| Formula | Symmetry | Theory | Result |
|---|---|---|---|
| ZrPt2Zn2 | I4/mmm | r²SCAN | DOS at E_F 0.41 per eV per atom |
| LaAgSe2 | P-421m | r2SCAN+rVV10 shifted to the HSE06 gap | refractive index n (λ → ∞) 2.66; electronic contribution to the dielectric constant 7.06; index of refraction n for 589 nm light 2.94; double refraction at long wavelengths 0.104; Δn at 589 nm 0.099; absorption threshold for vertical transitions at α = 1 μm⁻¹ 2.39 eV |
| CaMo2Si2C | P4/mmm | r²SCAN | ε_1 at 633 nm -0.83; imaginary relative permittivity (2nk) at 633 nm 27 |
| Ba8IrPt3 | R-3m | r2SCAN+rVV10 | mean Bader basin volume V_Bader of Ba 43.9 Å³; mean Bader basin volume V_Bader of Ir 42.9 Å³; mean Bader basin volume V_Bader of Pt 43.5 Å³ |
| Sc2TiGaN | P4/mmm | r²SCAN | ε_2^inter(0.5 eV) 19; ε_2^inter(0.75 eV) 18; ε_2^inter(1 eV) 14; ε_2^inter(1.25 eV) 15; ε_2^inter(1.5 eV) 15; ε_2^inter(2 eV) 20 |
| NbP3O9 | Cc | r²SCAN | Pugh's ratio B/G 1.64; longitudinal sound velocity 5.09 km s⁻¹; S-wave velocity V_S 2.95 km s⁻¹; mean sound velocity v_m 3.27 km s⁻¹; Debye temperature T_D 408 K; minimum lattice thermal conductivity 1.1 W/(m K) |
| FeSn | C2/m | r²SCAN | shear modulus μ 49.0 GPa; Young's modulus of elasticity 123 GPa; Poisson's ratio 0.26; theoretical density 8.12 g/cc; bulk modulus 85.0 GPa; universal anisotropy 0.35 |
| Hf3RhN | Cmcm | r²SCAN | width of the photon-energy range with hyperbolic dispersion 0.00 eV; avg. Im ε_inter for λ from 800 to 2500 nm 33 |
| Ba2Fe3O8 | P-1 | r2SCAN+U | elastic tensor component C44 34.2 GPa; elastic tensor component C55 35.7 GPa; elastic tensor component C66 61.7 GPa; elastic tensor component C14 -0.7 GPa; elastic tensor component C15 7.0 GPa; elastic tensor component C16 25.8 GPa |
| MgTi2O5 | Cmc21 | r²SCAN | c-axis hole effective mass 1.6 m_e; hole effective mass along the b axis 3.0 m_e; a-axis hole mass m_h,a 6.2 m_e |
| MgFeGe4 | I4/mcm | r²SCAN | logarithmic volume derivative of the magnetic moment 7.22; bulk modulus 59.7 GPa |
| VCoPd | C2/m | r²SCAN | ρλ along the worst axis 44.0 ×10⁻¹⁶ Ω m² |
| TiV | Pm | r²SCAN | formation energy from the elements 0.02 eV/atom |
| KPdAsS4 | I4/mcm | r2SCAN with spin–orbit coupling | SOC-induced valence-band spin splitting 0.00 meV; spin-splitting parameter α of the valence band 0.00 eV Å; spin splitting of the conduction band 0.00 meV; spin-splitting parameter α of the conduction band 0.00 eV Å |
| CsVMo2O8 | P-3m1 | r2SCAN+U | basal-plane hole effective mass 3.9 m_e |
| Rh3Cu5 | R-3m | r²SCAN | logarithmic volume derivative of the magnetic moment 8.34; bulk modulus 195 GPa |
| Ca4RhCuZn2 | P-6m2 | r2SCAN+rVV10 | V/N 27.6 A^3/atom |
| Rb2TlPaF8 | I-4m2 | r2SCAN shifted to the HSE06 gap | absorption threshold for vertical transitions at α = 1 μm⁻¹ 4.93 eV; calculated E_onset − E_g 0.04 eV; absorption threshold for vertical transitions at α = 10 μm⁻¹ 4.96 eV; coefficient of direct absorption for 589 nm light 0.00 per μm; η_max of an ideal 0.5 μm thick solar cell (direct transitions only) 0.0 % |
| CaNb2O6 | P-31m | r²SCAN | basal-plane hole effective mass 3.5 m_e; c-axis hole effective mass 3.5 m_e |
| YTeCl | Pmmn | r2SCAN+rVV10 | Cl quadrupolar coupling magnitude 8.42 MHz; frequency of the uppermost Cl NQR line 4.58 MHz |
| KAgFe2Cl8 | P-3m1 | r2SCAN+U+rVV10 | 3p-projected electron count per Cl site in the occupied bands 5.6; VBM-referenced center of mass of the occupied Cl 3p partial DOS -2.04 eV |
| EuAl2As2O7 | R32 | r²SCAN | mean Bader basin volume V_Bader of Eu 19.9 Å³; mean Bader basin volume V_Bader of Al 3.5 Å³; mean Bader basin volume V_Bader of As 18.9 Å³; mean Bader basin volume V_Bader of O 16.9 Å³ |
| Y5Co2Cu | I4/mcm | r²SCAN | mean atoms-in-molecules (AIM) charge on Y 1.27 e; mean atoms-in-molecules (AIM) charge on Co -1.98 e; mean atoms-in-molecules (AIM) charge on Cu -2.38 e |
| Ra2PbThO6 | R-3 | HSE | calculated band-gap energy 3.66 eV |